Calculated properties

| crystal | system | method | remark | result |
|---|---|---|---|---|
| acac* + NH3* → Hacac* + NH2* on Rh(111) | Hacac: acetylacetone (enol), acac: acetylacetonate | harmonic transition-state theory on optB88-vdW//rev-vdW-DF2 | the same calculation in rev-vdW-DF2 missed its lab check on barriers | log10 of the forward rate coefficient in s⁻¹ per surface site at 200 °C, for unit coverages of the reactants 3.0; log10 of the forward rate coefficient in s⁻¹ per surface site at 300 °C, for unit coverages of the reactants 4.6; log10 of the forward rate coefficient in s⁻¹ per surface site at 400 °C, for unit coverages of the reactants 5.7; log10 of the reverse rate constant in s⁻¹ at 300 °C, per site at unit coverages 8.4 |
| the reaction IrH* → Ir* + H* on Ir(111) | - | harmonic transition-state theory on RPBE//rev-vdW-DF2 | - | log10(k1/s⁻¹), forward step, T = 200 °C 8.5; log10(k1/s⁻¹), forward step, T = 300 °C 9.3; log10(k1/s⁻¹), forward step, T = 400 °C 9.9; log10 of the reverse rate constant in s⁻¹ at 300 °C, per site at unit coverages 10.6 |
| conversion of adsorbed NiCl2 and adsorbed SiI3 into adsorbed NiCl and adsorbed SiClI3 on Si-terminated NiSi2(111) | - | harmonic transition-state theory on r2SCAN+rVV10//rev-vdW-DF2 | the same calculation in rev-vdW-DF2 missed its lab check on barriers; only an estimate, as no saddle converged | log10 of the forward rate coefficient in s⁻¹ per surface site at 200 °C, for unit coverages of the reactants 9.9; log10 of the forward rate coefficient in s⁻¹ per surface site at 300 °C, for unit coverages of the reactants 10.4; log10 of the forward rate coefficient in s⁻¹ per surface site at 400 °C, for unit coverages of the reactants 10.8; log10 of the reverse rate constant in s⁻¹ at 300 °C, per site at unit coverages 13.1 |
| CH3NH2(ads) → CH2NH2(ads) + H(ads) on the Ni(111) surface | - | harmonic transition-state theory on optB88-vdW//rev-vdW-DF2 | the same calculation in rev-vdW-DF2 missed its lab check on barriers | log10(k1/s⁻¹), forward step, T = 200 °C 3.3; log10(k1/s⁻¹), forward step, T = 300 °C 4.9; log10(k1/s⁻¹), forward step, T = 400 °C 6.0; log10 of the reverse rate constant in s⁻¹ at 300 °C, per site at unit coverages 5.9; reactive sticking coefficient at 300 °C (log10) -2.0 |
| reaction Mo(N(CH3)2)2N* + H* → Mo(N(CH3)2)N* + HN(CH3)2* on Mo/N-terminated β-Mo2N(001) | - | harmonic transition-state theory on optB88-vdW//rev-vdW-DF2 | the same calculation in rev-vdW-DF2 missed its lab check on barriers; the saddle is only one stage's, and another may be higher; DFT didn't follow the whole path | log10 of the forward rate coefficient in s⁻¹ per surface site at 200 °C, for unit coverages of the reactants -3.6; log10 of the forward rate coefficient in s⁻¹ per surface site at 300 °C, for unit coverages of the reactants -0.7; log10 of the forward rate coefficient in s⁻¹ per surface site at 400 °C, for unit coverages of the reactants 1.4; log10 of the reverse rate constant in s⁻¹ at 300 °C, per site at unit coverages 6.3 |
| the reaction CC(O)CHCO* → OCCHCO* + C* on Ru(10-11) | - | harmonic transition-state theory on r2SCAN+rVV10//rev-vdW-DF2 | the same calculation in rev-vdW-DF2 missed its lab check on barriers | log10(k1/s⁻¹), forward step, T = 200 °C 3.8; log10(k1/s⁻¹), forward step, T = 300 °C 5.6; log10(k1/s⁻¹), forward step, T = 400 °C 6.9; log10 of the reverse rate constant in s⁻¹ at 300 °C, per site at unit coverages -3.0 |
| the reaction CH3C(O)CC(CH)O* + O* → CH2C(O)CC(CH)O* + OH* on Mo(110) | - | harmonic transition-state theory on RPBE//rev-vdW-DF2 | - | log10 of the forward rate coefficient in s⁻¹ per surface site at 200 °C, for unit coverages of the reactants -3.4; log10 of the forward rate coefficient in s⁻¹ per surface site at 300 °C, for unit coverages of the reactants -0.6; log10 of the forward rate coefficient in s⁻¹ per surface site at 400 °C, for unit coverages of the reactants 1.3; log10 of the reverse rate constant in s⁻¹ at 300 °C, per site at unit coverages 10.3 |
| Al(C2H5)Br* ⟶ Al(C2H5)* + Br* at the Al-terminated (110) facet of γ-phase TiAl | - | harmonic transition-state theory on rev-vdW-DF2 | this method missed its lab check on barriers | log10(k1/s⁻¹), forward step, T = 200 °C 11.2; log10(k1/s⁻¹), forward step, T = 300 °C 11.4; log10(k1/s⁻¹), forward step, T = 400 °C 11.5; log10 of the reverse rate constant in s⁻¹ at 300 °C, per site at unit coverages 12.0 |
| AlH(CH3)2Cl(ads) → AlH(CH3)2(ads) + Cl(ads) on Al-terminated θ-phase CuAl2(001) | - | harmonic transition-state theory on optB88-vdW//rev-vdW-DF2 | the same calculation in rev-vdW-DF2 missed its lab check on barriers; an adsorbate has partly split | log10(k1/s⁻¹), forward step, T = 200 °C 9.7; log10(k1/s⁻¹), forward step, T = 300 °C 10.2; log10(k1/s⁻¹), forward step, T = 400 °C 10.6 |
| I loss from MoOI* to give MoO* and I* on the Si-terminated (10-11) facet of hexagonal-phase MoSi2 | - | harmonic transition-state theory on r2SCAN+rVV10//rev-vdW-DF2 | the same calculation in rev-vdW-DF2 missed its lab check on barriers | log10(k1/s⁻¹), forward step, T = 200 °C 3.5; log10(k1/s⁻¹), forward step, T = 300 °C 5.1; log10(k1/s⁻¹), forward step, T = 400 °C 6.2 |
| CNC(CH3)NC(ads) → CNC(CH2)NC(ads) + H(ads) on the Co(0001) surface | - | harmonic transition-state theory on rev-vdW-DF2 | this method missed its lab check on barriers | log10(k1/s⁻¹), forward step, T = 200 °C -1.5; log10(k1/s⁻¹), forward step, T = 300 °C 0.8; log10(k1/s⁻¹), forward step, T = 400 °C 2.4; log10 of the reverse rate constant in s⁻¹ at 300 °C, per site at unit coverages 5.6 |
| I abstraction from SiI3N(C(CH3)(NCH3))(CH3)* by the Si-terminated IrSi(011) surface (lattice constants b < a < c) to give SiI2N(C(CH3)(NCH3))(CH3)* and I* | - | harmonic transition-state theory on rev-vdW-DF2 | this method missed its lab check on barriers; a lower, chelated state may have been missed | log10(k1/s⁻¹), forward step, T = 200 °C 12.1; log10(k1/s⁻¹), forward step, T = 300 °C 12.1; log10(k1/s⁻¹), forward step, T = 400 °C 12.2 |
| the reaction Ta(HN(CH3)2)N* → TaN* + HN(CH3)2* on N-terminated ε-TaN(10-11) | - | harmonic transition-state theory on rev-vdW-DF2 | this method missed its lab check on barriers | log10(k1/s⁻¹), forward step, T = 200 °C 5.1; log10(k1/s⁻¹), forward step, T = 300 °C 6.5; log10(k1/s⁻¹), forward step, T = 400 °C 7.5; log10 of the reverse rate constant in s⁻¹ at 300 °C, per site at unit coverages 5.2 |
| conversion of Al(N(CH3)2)2* and IrCl(CO)3* into Al(N(CH3)2)2Cl* and Ir(CO)3* on aluminum/iridium-terminated IrAl(110) | - | harmonic transition-state theory on r2SCAN+rVV10//rev-vdW-DF2 | the same calculation in rev-vdW-DF2 missed its lab check on barriers; a lower path, on which other bonds change too, may exist; only an estimate, as no saddle converged | log10 of the forward rate coefficient in s⁻¹ per surface site at 200 °C, for unit coverages of the reactants 7.7; log10 of the forward rate coefficient in s⁻¹ per surface site at 300 °C, for unit coverages of the reactants 8.8; log10 of the forward rate coefficient in s⁻¹ per surface site at 400 °C, for unit coverages of the reactants 9.6; log10 of the reverse rate constant in s⁻¹ at 300 °C, per site at unit coverages 2.0 |
| AlH(CH3)F* → Al(CH3)F* + H* on Al/Rh-terminated RhAl(110) | - | harmonic transition-state theory on rev-vdW-DF2 | this method missed its lab check on barriers | log10(k1/s⁻¹), forward step, T = 200 °C 13.0; log10(k1/s⁻¹), forward step, T = 300 °C 13.1; log10(k1/s⁻¹), forward step, T = 400 °C 13.1; log10 of the reverse rate constant in s⁻¹ at 300 °C, per site at unit coverages 12.9; reactive sticking coefficient at 300 °C (log10) 0.0 |
| reaction SiC* → C* + Si* on Si-terminated CoSi2(111) | - | harmonic transition-state theory on RPBE//rev-vdW-DF2 | - | log10(k1/s⁻¹), forward step, T = 200 °C 2.2; log10(k1/s⁻¹), forward step, T = 300 °C 4.0; log10(k1/s⁻¹), forward step, T = 400 °C 5.3 |